Computed values

| formula | space group | case | theory | (021) surface energy (lowest-energy termination) [J m⁻²] |
|---|---|---|---|---|
| CaHf3N4 | Cmmm | face: (0 2 1) | DFT-r2SCAN | 1.42 |